Compound	Case	Functional	Remark	Electron kinetic energy at the ionisation cross-section peak (E_peak) [eV]
gaseous (CF3)2CHOH	name: hexafluoroisopropanol	binary-encounter-Bethe (BEB) theory on G0W0 levels//ωB97X-D3(BJ)	not checked against measurements	114
gaseous SbH2Br	name: bromodihydridoantimony	binary-encounter-Bethe (BEB) theory on G0W0 levels//ωB97X-D3(BJ)	not checked against measurements	56
gaseous SeH(OSiMe3)	name: hydrido(trimethylsiloxo)selenium	binary-encounter-Bethe (BEB) theory on G0W0 levels//ωB97X-D3(BJ)	not checked against measurements	70
gaseous Te(NH2)(NEt2)	name: amido(diethylamido)tellurium	binary-encounter-Bethe (BEB) theory on G0W0 levels//ωB97X-D3(BJ)	not checked against measurements	68